| crystal | case | functional | remark | activation barrier (from the adsorbed state) [eV] | transition-state energy (relative to the separated reactants) [eV] | reverse barrier (from the adsorbed products) [eV] |
|---|---|---|---|---|---|---|
| α-cristobalite SiO2(101) surface with 4.9 single silanol groups/nm² | reaction O-H* + AlH3(NEtMe2) → O-AlH2(NEtMe2)* + H2 (first ligand exchange), 1.63 nm² cell | RPBE//r2SCAN+rVV10 | r2SCAN+rVV10 missed its lab check on barriers | 0.66 | 0.53 | 1.84 |